Computed values

We ran DFT-r2SCAN on MnRhSi in Ima2 and found that its nearest-neighbour Rh–Si distance is 2.40 Å and its nearest-neighbour Mn–Si distance is 2.54 Å.

When Ag5Cl8 in C2/m is calculated with r2SCAN+rVV10, the nearest-neighbour Ag–Cl distance is 2.49 Å.

When NaSn₄P₃O₁₂ in R3c is calculated with DFT-r2SCAN, the nearest-neighbour P–O distance is 1.54 Å, the nearest-neighbour Sn–O distance is 2.10 Å and the nearest-neighbour Na–O distance is 2.59 Å.

When Rh₃Nb₂Ca in P4/mmm is calculated with DFT-r2SCAN, the nearest-neighbour Nb–Rh distance is 2.64 Å and the distance between nearest calcium atoms is 3.14 Å.

We ran DFT-r2SCAN on In₃Sc₂ in P4/m and found that its distance between nearest indium atoms is 3.02 Å and its nearest-neighbour Sc–In distance is 3.03 Å.

We ran r2SCAN+rVV10 on Er₂TbTl₃Se₆ in C2/m and found that its nearest-neighbour Er–Se distance is 2.84 Å, its nearest-neighbour Tb–Se distance is 2.87 Å and its nearest-neighbour Tl–Se distance is 3.27 Å.

When InZrSe2 in C2/m is calculated with r2SCAN+rVV10, the nearest-neighbour Zr–Se distance is 2.69 Å and the nearest-neighbour In–Se distance is 3.13 Å.

When Ni₅MgSc₄ in P4/mmm is calculated with DFT-r2SCAN, the nearest-neighbour Mg–Ni distance is 2.68 Å and the nearest-neighbour Sc–Ni distance is 2.68 Å.

When GaMnV₃ in C2/m is calculated with DFT-r2SCAN, the nearest-neighbour V–Mn distance is 2.50 Å, the distance between nearest vanadium atoms is 2.53 Å and the nearest-neighbour Mn–Ga distance is 2.61 Å.

We ran r2SCAN+rVV10 on CuYSrTeS₂ in Cmcm and found that its nearest-neighbour Cu–S distance is 2.32 Å, its nearest-neighbour Cu–Te distance is 2.61 Å, its nearest-neighbour Y–S distance is 2.75 Å and its nearest-neighbour Sr–S distance is 3.03 Å.

We ran DFT-r2SCAN on Pt9Al2Sb in P4/mmm and found that its nearest-neighbour Pt–Al distance is 2.71 Å, its distance between nearest platinum atoms is 2.74 Å and its nearest-neighbour Pt–Sb distance is 2.79 Å.

We ran r2SCAN+rVV10 on SiCH₂Cl₃ in P2₁/c and found that its nearest-neighbour C–H distance is 1.10 Å, its nearest-neighbour Si–C distance is 1.85 Å and its nearest-neighbour Si–Cl distance is 2.04 Å.